First-principles data

Task: estimate the PBEsol result for Sb at the P position (SbP) in Ag5PO4Se (P4/nmm) (substituted fraction x = 1/4).
Answer: energy of substitution 4.85 eV

Q: What does r2SCAN+SOC give for Ra2PdO3(001) (Immm) (20.2 Å thick film)?
A: The conduction band minimum below the vacuum level is 1.83 eV.